formula & system & functional & remark & initial-state O 1s core-level shift (CLS) from the mean O binding energy in the defect-free film [eV] & initial-state chemical shift of the O 1s XPS binding energy from the same atom's defect-free value [eV] \\
\hline
InGaZnO$_4$ with an amorphous structure & O atom (bonded to 1 Ga and 2 Zn; 2.58 Å from the defect) at interstitial H (charge -1; as H on metal; nearest metals Ga at 1.7 Å, Zn at 1.7 Å, Zn at 2.8 Å, Ga at 3.1 Å and Zn at 3.2 Å) & DFT-r2SCAN & not checked against measurements; a learned potential made the glass; usually not the lowest form at this charge; without the cell's charged background, about 0.2 eV higher per unit of positive charge; with the core hole its sign may differ & -0.72 & -0.14 \\